| Crystal | Symmetry | System | Theory | Softest optical mode frequency at q = 0 (negative if unstable) [1/cm] |
|---|---|---|---|---|
| Hf2RhCu3 | P4mm | at 8 GPa | PBEsol | 83.69 |
| L12 FePd3 | Pm-3m | - | HSE06 | 133.2 |